Simulation summary

low-density amorphous InGaZnO4 (5.53 g/cm³), O atom (bonded to 1 In, 1 Ga and 2 Zn at 1.80 to 2.29 Å), defect-free, melt-quenched sample 1 by r2SCAN (remark: such values missed their lab check; a learned potential made the glass; the sign means little, as η is near 1) -> NQCC C_Q for ¹⁷O 2.28 MHz, electric-field-gradient (EFG) asymmetry η 0.97
amorphous 5:1:3 indium-gallium-zinc oxide, O atom (bonded to 2 In and 2 Zn at 1.95 to 2.19 Å) (the higher in coupling of 2 such), defect-free, melt-quenched sample 2 by r2SCAN (remark: such values missed their lab check; a learned potential made the glass) -> NQCC C_Q for ¹⁷O -1.15 MHz, electric-field-gradient (EFG) asymmetry η 0.34
amorphous In2O3, O atom (bonded to 3 In; 3.41 Å from the defect) at interstitial H (charge -1; as a hydroxyl; nearest metals In at 2.2 Å, In at 2.4 Å, In at 2.5 Å, In at 3.0 Å and In at 3.4 Å) by r2SCAN (remark: such values missed their lab check; a learned potential made the glass; it may ionize in a larger cell; metals trap two of the electrons, and in HSE06 such forms are almost never as stable as charge +1) -> NQCC C_Q for ¹⁷O 5.24 MHz, electric-field-gradient (EFG) asymmetry η 0.62
amorphous ternary oxide containing indium and gallium in a mole ratio of 3 to 1, O atom (bonded to 2 In and 1 Ga at 1.88 to 2.28 Å), defect-free, melt-quenched sample 3 by r2SCAN with semicore states (remark: such values missed their lab check; a learned potential made the glass) -> NQCC C_Q for ¹⁷O 3.85 MHz
amorphous 2:2:1 indium-gallium-zinc oxide, O atom (of a hydroxyl; neighbours Ga at 1.99 Å (which has 4 O), In at 2.24 Å (6 O), In at 2.25 Å (6 O); H at 0.988 Å; 0.99 Å from the defect) at interstitial H (charge +1; as a hydroxyl; nearest metals In at 2.6 Å, Ga at 2.6 Å, In at 2.7 Å, Ga at 2.7 Å and Ga at 3.0 Å) by HSE06 on r2SCAN geometries (remark: such values missed their lab check; a learned potential made the glass) -> NQCC C_Q for ¹⁷O -5.18 MHz, electric-field-gradient (EFG) asymmetry η 0.31
amorphous 4:1:1 indium-gallium-zinc oxide, O atom (bonded to 2 In and 1 Ga at 1.87 to 2.12 Å), defect-free, melt-quenched sample 3 by HSE06 on r2SCAN geometries (remark: such values missed their lab check; a learned potential made the glass) -> NQCC C_Q for ¹⁷O 5.65 MHz
amorphous 3:2:1 indium-gallium-zinc oxide, O atom (bonded to 2 In and 1 Ga at 1.83 to 2.19 Å), defect-free, melt-quenched sample 1 by r2SCAN (remark: such values missed their lab check; a learned potential made the glass) -> NQCC C_Q for ¹⁷O 3.50 MHz, electric-field-gradient (EFG) asymmetry η 0.80
amorphous 1:1:4 indium-gallium-zinc oxide, O atom (bonded to 2 In and 2 Zn; 2.90 Å from the defect) at an O vacancy holding one H (charge +1; as H on metal; the missing O was bonded to 4 Zn; nearest metals Zn at 2.1 Å, Zn at 2.3 Å, Zn at 2.4 Å, Zn at 2.6 Å and Zn at 3.3 Å) by LAK on r2SCAN geometries (remark: such values missed their lab check; a learned potential made the glass; includes a lasting rearrangement of the glass) -> NQCC C_Q for ¹⁷O -2.23 MHz
amorphous 4:2:3 indium-gallium-zinc oxide, O atom (bonded to 1 Ga and 2 Zn at 1.78 to 1.97 Å), defect-free, melt-quenched sample 5 by r2SCAN with semicore states (remark: such values missed their lab check; a learned potential made the glass; the sign means little, as η is near 1) -> NQCC C_Q for ¹⁷O 3.89 MHz
amorphous In-Ga-Zn oxide (In:Ga:Zn = 3:1:1), O atom (bonded to 4 In at 2.14 to 2.21 Å), defect-free, quenched sample 1 by r2SCAN with semicore states (remark: such values missed their lab check; a learned potential made the glass) -> NQCC C_Q for ¹⁷O 1.10 MHz
amorphous 1:1:2 indium-gallium-zinc oxide, O atom (bonded to 1 In, 1 Ga and 1 Zn at 1.86 to 2.19 Å), defect-free, melt-quenched sample 4 by r2SCAN with semicore states (remark: such values missed their lab check; a learned potential made the glass; the sign means little, as η is near 1) -> NQCC C_Q for ¹⁷O -3.15 MHz
amorphous In-Ga-Zn oxide (In:Ga:Zn = 3:1:2), O atom (bonded to 4 In; 3.24 Å from the defect) at an O vacancy holding two H (charge 0; as two H on metals; the missing O was bonded to 2 In, 1 Ga and 1 Zn; nearest metals In at 2.1 Å, In at 2.1 Å, Ga at 2.3 Å, Zn at 2.8 Å and Ga at 3.3 Å) by LAK on r2SCAN geometries (remark: such values missed their lab check; a learned potential made the glass; includes a lasting rearrangement of the glass) -> NQCC C_Q for ¹⁷O 1.15 MHz
amorphous 10:1:1 indium-gallium-zinc oxide, O atom (bonded to 3 In; 3.83 Å from the defect) at interstitial H (charge -1; as a hydroxyl; nearest metals Ga at 2.4 Å, In at 2.8 Å, In at 3.0 Å, In at 3.1 Å and In at 3.1 Å) by LAK on r2SCAN geometries (remark: such values missed their lab check; a learned potential made the glass; metals trap two of the electrons, and in HSE06 such forms are almost never as stable as charge +1; includes a lasting rearrangement of the glass) -> NQCC C_Q for ¹⁷O 4.95 MHz
amorphous 1:2:1 indium-gallium-zinc oxide, O atom (neighbours Ga at 1.82 Å (which has 3 O), Zn at 1.93 Å (4 O), In at 2.08 Å (5 O); 2.62 Å from the defect) at an O vacancy holding one H (charge +1; as H on metal; the missing O was bonded to 1 In and 2 Ga; nearest metals Ga at 1.8 Å, In at 1.9 Å, Ga at 2.2 Å, Ga at 3.6 Å and Ga at 3.7 Å) by r2SCAN (remark: such values missed their lab check; a learned potential made the glass; includes a lasting rearrangement of the glass) -> NQCC C_Q for ¹⁷O 6.00 MHz, electric-field-gradient (EFG) asymmetry η 0.77
amorphous In-Ga-Zn oxide (In:Ga:Zn = 2:1:1), O atom (neighbours In at 2.08 Å (which has 5 O), In at 2.13 Å (6 O), In at 2.16 Å (5 O); 2.86 Å from the defect) at an O vacancy (charge 0; the missing O was bonded to 2 In and 2 Zn; nearest metals Zn at 1.6 Å, Zn at 1.9 Å, In at 2.1 Å, In at 2.5 Å and Ga at 3.4 Å) by HSE06 on r2SCAN geometries (remark: such values missed their lab check; a learned potential made the glass) -> NQCC C_Q for ¹⁷O 4.53 MHz, electric-field-gradient (EFG) asymmetry η 0.67
amorphous ternary oxide containing indium and gallium in a mole ratio of 2 to 1, O atom (bonded to 4 In at 2.14 to 2.45 Å), defect-free, melt-quenched sample 1 by LAK on r2SCAN geometries (remark: such values missed their lab check; a learned potential made the glass) -> NQCC C_Q for ¹⁷O -2.03 MHz